HSE06 predicts that orthorhombic barium peroxide (space group Cmcm) has a calculated lowest direct bandgap of 4.327 eV.

HSE06 gives GeC (space group R-3m) (-1.5% biaxial strain in the (10-10) plane) a calculated lowest direct bandgap of 2.635 eV.

HSE06+D3(BJ) gives monoclinic zirconium titanium tin sulfide ZrTi2SnS8 (space group P2/m) (-0.75% (001) biaxial strain) a calculated lowest direct bandgap of 1.183 eV.

ωB97X gives LiMgTlO3 (space group Imm2) a calculated lowest direct bandgap of 7.446 eV.